Simulation summary

Compound, Symmetry, Functional, Remark, Result
Ga2Al2S2Te3Se, P1, DFT (PBEsol), -, "hole eff. mass (directional harmonic avg.) 0.448 m_e; Hill shear modulus 17.99 GPa; isotropic Young's modulus in the Voigt–Reuss–Hill (VRH) scheme 44.06 GPa; ω_max(Γ) of the simulation cell 457.5 cm⁻¹; E_mix (ref. GaAlSSe2 and GaAlSTe2, both Cc) 9.237 meV atom⁻¹; Poisson's ratio (Hill) 0.224"
Ga2SeTe2, Imm2, LAK, doubtful, hole eff. mass (directional harmonic avg.) 0.438 m_e
BaTiAs2O8, P-3, DFT (PBEsol), doubtful, hole eff. mass (directional harmonic avg.) 1.884 m_e
Li2CdI4, I-42m, r²SCAN+rVV10, -, hole eff. mass (directional harmonic avg.) 0.944 m_e
LiCa2PSe, P4/mmm, TASK, -, hole eff. mass (directional harmonic avg.) 0.470 m_e
In2AlGaSe4, P1, PBEsol+D3(BJ), -, hole eff. mass (directional harmonic avg.) 0.514 m_e
Ca3SSe2, Immm, r2SCAN meta-GGA, -, hole eff. mass (directional harmonic avg.) 0.495 m_e; Hill shear modulus 38.12 GPa; isotropic Young's modulus in the Voigt–Reuss–Hill (VRH) scheme 92.84 GPa; Poisson's ratio (Hill) 0.218; longitudinal sound speed in the polycrystalline material 5.571 km s⁻¹
Sn2Pb3Se6, C2, HSE03, doubtful, hole eff. mass (directional harmonic avg.) 0.416 m_e
K3H2F, I4/mmm, MVS, -, hole eff. mass (directional harmonic avg.) 1.598 m_e
BaSrBiI, R3m, r2SCAN meta-GGA, -, hole eff. mass (directional harmonic avg.) 0.544 m_e
LiBrF2, R-3m, DFT (PBEsol), doubtful, hole eff. mass (directional harmonic avg.) 0.910 m_e
Na2Li2SSe, P4mm, DFT (PBEsol), doubtful, hole eff. mass (directional harmonic avg.) 0.652 m_e
CdZn4S2Te3, Cm, WC, doubtful, hole eff. mass (directional harmonic avg.) 0.199 m_e
PdTeO3, P21/m, mBJ, -, hole eff. mass (directional harmonic avg.) 1.752 m_e
BaSbH, R3m, DFT (PBEsol), doubtful: the gap is so narrow that the bands may be inverted, hole eff. mass (directional harmonic avg.) 0.216 m_e
InGaS2, Ima2, DFT (PBEsol), -, hole eff. mass (directional harmonic avg.) 0.457 m_e; ω_max(Γ) of the simulation cell 393.7 cm⁻¹
SrTiN2, I-42d, r2SCAN meta-GGA, -, hole eff. mass (directional harmonic avg.) 1.242 m_e; ω_max(Γ) of the simulation cell 831.7 cm⁻¹
Rb3NaAuICl2, Pm, DFT (PBEsol), doubtful, hole eff. mass (directional harmonic avg.) 2.257 m_e
SrHfIrAl, F-43m, DFT (PBEsol), -, hole eff. mass (directional harmonic avg.) 0.305 m_e
K2HfI6, R-3, r2SCAN meta-GGA, -, hole eff. mass (directional harmonic avg.) 0.601 m_e
CsTlSiCl5Br, Imm2, r²SCAN+SOC, doubtful, hole eff. mass (directional harmonic avg.) 1.539 m_e
CaCu2Te2, P-3m1, DFT-LDA, -, hole eff. mass (directional harmonic avg.) 0.221 m_e
Rb2SiGeH6, Pm, DFT-LDA, -, "hole eff. mass (directional harmonic avg.) 1.553 m_e; Hill shear modulus 8.67 GPa; isotropic Young's modulus in the Voigt–Reuss–Hill (VRH) scheme 22.14 GPa; ω_max(Γ) of the simulation cell 1858 cm⁻¹; E_mix (ref. RbSiH3 and RbGeH3, both P21/m) 0.632 meV atom⁻¹; Poisson's ratio (Hill) 0.277"
Rb2NaGaI4, P2/m, HSE06 hybrid DFT, doubtful, hole eff. mass (directional harmonic avg.) 1.457 m_e